Computed values

The band of the O-H stretch of hydrogen-bonded OH bonded to Si (the 3rd highest in wavenumber of 3 such; one mode per cell) at the reacting site after the step O-H* + SiMe3(OMe) → O-SiMe2(OMe)* + CH4 on a-SiO2 (4.1 OH/nm²) (1.5 nm² cell) was studied in GGA-PBEsol (remark: such values missed their lab check in r2SCAN+rVV10; one small patch, and a learned potential made the glass; the product may have lower forms), where its band position (harmonic approximation) equals 2847 cm-1.
The band of the Si-N stretch of NH2 bonded to Si (mixed with the motion of the slab's own bonds; 3 modes per cell) at the reacting site after the step N-H* + Hf(MeCp)2Me(OMe) → N-Hf(MeCp)2(OMe)* + CH4 on β-phase Si3N4 (0001) surface with areal densities of 6.0 NH2/nm² and 6.0 NH/nm² (1.5 nm² cell) was studied in rev-vdW-DF2 (remark: such values missed their lab check in r2SCAN+rVV10; the product may have lower forms), where its intensity-weighted ⟨ν̃_harm⟩ equals 829 cm-1.
Within r²SCAN+rVV10, the band of the antisymmetric C-H stretch of CH2 bonded to C and Ga (mixed with the antisymmetric C-H stretch of CH3 bonded to C; one mode per cell) at the reacting site after the step O-H* + GaEt3 → O-GaEt2* + C2H6 on hydroxylated monoclinic HfO2(-111), with 2.3 terminal OH and 2.3 bridging OH per nm² (1.3 nm² cell) (remark: such values missed their lab check in r2SCAN+rVV10; the product may have lower forms) is found to have a band position (harmonic approximation) of 3041 cm-1, an anharmonic frequency (Morse estimate) of 2907 cm-1 and a harmonic frequency of the deuterated isotopologue (D replacing H) of 2251 cm-1.